Compound & Space group & System & Theory & Result \\
\hline
monoclinic Ga$_{2}$AlBAs$_{4}$ & Pm & under an applied pressure of 3 GPa & PBE & longest distance from B to its first shell of neighbours 2.216 Å; change in volume -3.676 % \\
orthorhombic AlB$_{3}$N$_{4}$ & Imm2 & under an applied pressure of 2 GPa & PBE+D3(BJ) & longest distance from B to its first shell of neighbours 1.568 Å; change in volume -5.220 % \\
GaB7N4P4 & Pmm2 & at 2 GPa & PBE+D3(BJ) & longest distance from B to its first shell of neighbours 1.773 Å; change in volume -5.542 % \\
orthorhombic Al$_{3}$B$_{4}$N$_{6}$P & Imm2 & +3% (100) biaxial strain & PBE & longest distance from B to its first shell of neighbours 1.742 Å; strain normal to the (100) plane -1.175 % \\
orthorhombic AlB$_{2}$P$_{3}$ & Cmcm & under an applied pressure of 1.5 GPa & rev-vdW-DF2 & longest distance from B to its first shell of neighbours 1.907 Å; change in volume -5.080 % \\
monoclinic AlB$_{2}$N$_{3}$ & C2/m & under an applied pressure of 1.5 GPa & r²SCAN+rVV10 & longest distance from B to its first shell of neighbours 1.513 Å; change in volume -3.572 % \\
orthorhombic Ga$_{2}$B$_{2}$N$_{3}$As & Pmm2 & under an applied pressure of 4 GPa & rVV10 & longest distance from B to its first shell of neighbours 1.686 Å; change in volume -9.982 % \\
monoclinic B$_{6}$N$_{5}$P & Cm & +0.8% (001) biaxial strain & rev-vdW-DF2 & longest distance from B to its first shell of neighbours 1.491 Å; strain normal to the (001) plane -1.426 % \\
MoFe2B4 & Immm & -1% uniaxial strain along [010] & PBEsol & longest distance from B to its first shell of neighbours 2.057 Å; mean transverse strain 0.348 % \\
monoclinic B$_{6}$N$_{3}$AsP$_{2}$ & Cm & +3% (001) biaxial strain & PBEsol & longest distance from B to its first shell of neighbours 1.944 Å; strain normal to the (001) plane -0.555 % \\
monoclinic ScAlB$_{2}$N$_{4}$ & Pm & -3% [001] uniaxial strain & PBEsol & longest distance from B to its first shell of neighbours 1.744 Å; mean transverse strain 1.067 % \\
MgAl3B8 & Pmmm & - & PBEsol & longest distance from B to its first shell of neighbours 1.759 Å \\
orthorhombic B$_{2}$NP & Pmm2 & under an applied pressure of 1.5 GPa & PBE+D3(BJ) & longest distance from B to its first shell of neighbours 1.548 Å; change in volume -4.212 % \\
β-FeB & - & +1.2% (001) biaxial strain & PBE & longest distance from B to its first shell of neighbours 1.802 Å; strain normal to the (001) plane -0.885 % \\
FeNiB2 & Amm2 & -2.4% uniaxial strain along [010] & LDA & longest distance from B to its first shell of neighbours 2.099 Å; mean transverse strain 0.835 % \\
orthorhombic CoB & Cmcm & - & PBE & longest distance from B to its first shell of neighbours 2.139 Å \\
monoclinic GaB$_{5}$N$_{3}$Sb$_{3}$ & C2 & under an applied pressure of 1.5 GPa & PBE+D3(BJ) & longest distance from B to its first shell of neighbours 1.532 Å; change in volume -5.331 % \\
orthorhombic CoNiB & Fmmm & under an applied pressure of 8 GPa & PBEsol & longest distance from B to its first shell of neighbours 2.094 Å; change in volume -2.588 % \\
orthorhombic BPO$_{4}$ & I222 & -1.5% [100] uniaxial strain & PBE+D3(BJ) & longest distance from B to its first shell of neighbours 1.501 Å; mean transverse strain 0.248 % \\
orthorhombic Mg$_{3}$B$_{2}$O$_{6}$ & Pnnm & - & PBEsol & longest distance from B to its first shell of neighbours 1.399 Å \\
monoclinic B$_{4}$C$_{4}$CuLi$_{3}$ & P2/m & +1.5% axial strain in the [001] direction & PBE & longest distance from B to its first shell of neighbours 1.602 Å; mean transverse strain -0.279 % \\
orthorhombic Fe$_{3}$CoB$_{2}$ & Fmm2 & -0.8% (010) biaxial strain & LDA & longest distance from B to its first shell of neighbours 2.104 Å; strain normal to the (010) plane 0.598 % \\
orthorhombic Mg$_{3}$FeB$_{8}$ & Cmmm & +1% (001) biaxial strain & PBE & longest distance from B to its first shell of neighbours 1.805 Å; strain normal to the (001) plane -0.226 % \\